Computed values

Compound	Space group	Functional	Remark	Maximum zone-centre vibrational frequency of the computational cell [cm-1]
IrCr	P4/mmm, #123	PET-OMat-S (machine-learned potential)	-	229.0
Sn2CaGe2	C2/m, #12	PET-MAD-S 1.6 (machine-learned potential)	doubtful: it relaxed to a cell whose proportions differ from the given one's by over 8%	196.1